Calculated properties

- orthorhombic Mn5Pt in Cmmm, under +1.12% shear between [001] and [100]: HSE06 density of states within about 0.4 eV of the Fermi energy 0.373 states/eV per atom
- orthorhombic CoVO4 in Cmmm: BLYP (remark: doubtful) density of states within about 0.2 eV of the Fermi energy 0.497 states/eV per atom
- cubic Rb2MgCdF6 in Fm-3m, biaxially strained by -2% in the (001) plane: PBEsol average volume per atom 14.7 Å³/atom
- rhombohedral Ni2Fe2Co3 in R3m: SevenNet-0 (machine-learned potential) shear modulus (VRH average) 55.63 GPa, isotropic Young's modulus in the Voigt–Reuss–Hill (VRH) scheme 150.9 GPa, elastic tensor component C11 253.3 GPa, elastic tensor component C12 105.5 GPa, elastic tensor component C13 124.7 GPa, elastic tensor component C33 398.4 GPa